gallium zinc oxide (amorphous, 1 Ga per 5 Zn), Zn atom (bonded to 4 O; 3.67 Å from the defect) at an O vacancy holding two H (charge 0; as two H on metals; the missing O was bonded to 4 Zn; nearest metals Zn at 2.0 Å, Zn at 2.1 Å, Zn at 2.4 Å, Zn at 2.8 Å and Zn at 2.9 Å)
functional: HSE06 on r2SCAN geometries
remark: such values missed their lab check; a learned potential made the glass; includes a lasting rearrangement of the glass
zinc-67 quadrupolar coupling C_Q: 20.5 MHz

amorphous In-Zn oxide (In:Zn = 1:3), Zn atom (bonded to 3 O; to 4 O without the defect; 1.80 Å from the defect) at an O vacancy holding one H (charge -1; as H on metal; the missing O was bonded to 3 In and 1 Zn; nearest metals Zn at 1.8 Å, In at 1.9 Å, Zn at 2.0 Å, In at 2.8 Å and In at 3.7 Å)
functional: r2SCAN
remark: such values missed their lab check; a learned potential made the glass; it may ionize in a larger cell; metals trap two of the electrons, and in HSE06 such forms are almost never as stable as charge +1; includes a lasting rearrangement of the glass
zinc-67 quadrupolar coupling C_Q: 19.8 MHz
quadrupolar asymmetry: 0.34

gaseous RuMe3, name: trimethylruthenium
functional: G0W0@ωB97X-D3(BJ)//ωB97X-D3(BJ)
remark: not checked against measurements
electron binding energy of occupied level 1, numbered downward from the highest with degenerate levels taken together: 7.7 eV
electron binding energy of occupied level 2, numbered downward from the highest with degenerate levels taken together: 8.1 eV
electron binding energy of occupied level 3, numbered downward from the highest with degenerate levels taken together: 8.3 eV
electron binding energy of occupied level 4, numbered downward from the highest with degenerate levels taken together: 9.9 eV
electron binding energy of occupied level 5, numbered downward from the highest with degenerate levels taken together: 10.2 eV
electron binding energy of occupied level 6, numbered downward from the highest with degenerate levels taken together: 10.5 eV

Al(C2H5)3 adsorbed on the I-precovered (5.2 nm⁻²), Al/Sc-terminated Al3Sc(111) surface, 1.16 nm² cell
functional: r2SCAN+rVV10//rev-vdW-DF2
remark: the same calculation in rev-vdW-DF2 missed its lab check on clean surfaces; it binds differently on the clean surface
adsorption energy difference from the bare surface (positive if weaker): 0.72 eV